Calculated properties

Q: What does harmonic transition-state theory on RPBE//rev-vdW-DF2 give for the reaction Ir(Cp)* + H* → Ir* + CpH* on Si-terminated IrSi(011) (axes b < a < c) (remark: only an estimate, as no saddle converged)?
A: The log10 of the forward rate constant in site⁻¹ s⁻¹ at 200 °C and unit coverages is -19.1, the log10 of the forward rate constant in site⁻¹ s⁻¹ at 300 °C and unit coverages is -13.8, the log10 of the forward rate constant in site⁻¹ s⁻¹ at 400 °C and unit coverages is -10.0 and the log10 of the reverse rate constant in s⁻¹ at 300 °C, per site at unit coverages is 1.2.

Task: estimate the harmonic transition-state theory on RPBE//rev-vdW-DF2 result for CCCC* → CCC* + C* on Al-terminated RuAl(100).
Answer: log10 of the rate constant of the forward reaction in s⁻¹ at 200 °C -8.1, log10 of the rate constant of the forward reaction in s⁻¹ at 300 °C -4.4, log10 of the rate constant of the forward reaction in s⁻¹ at 400 °C -1.8 and log10 of the reverse rate constant in s⁻¹ at 300 °C, per site at unit coverages 3.8

Task: estimate the harmonic transition-state theory on rev-vdW-DF2 result for *CH3CO + *O → *CH2CO + *OH on Ir(111) (remark: this method missed its lab check on barriers; the barrier may be too low, as DFT didn't follow the whole path).
Answer: log10 of the forward rate constant in site⁻¹ s⁻¹ at 200 °C and unit coverages -0.3, log10 of the forward rate constant in site⁻¹ s⁻¹ at 300 °C and unit coverages 1.8, log10 of the forward rate constant in site⁻¹ s⁻¹ at 400 °C and unit coverages 3.3 and log10 of the reverse rate constant in s⁻¹ at 300 °C, per site at unit coverages 6.9

Task: estimate the harmonic transition-state theory on optB88-vdW//rev-vdW-DF2 result for the decomposition of surface-bound CH2CHO to surface-bound CH2CO and hydrogen adatom on Mo(110) (remark: the same calculation in rev-vdW-DF2 missed its lab check on barriers).
Answer: log10 of the rate constant of the forward reaction in s⁻¹ at 200 °C 8.1, log10 of the rate constant of the forward reaction in s⁻¹ at 300 °C 9.0, log10 of the rate constant of the forward reaction in s⁻¹ at 400 °C 9.7 and log10 of the reverse rate constant in s⁻¹ at 300 °C, per site at unit coverages 5.5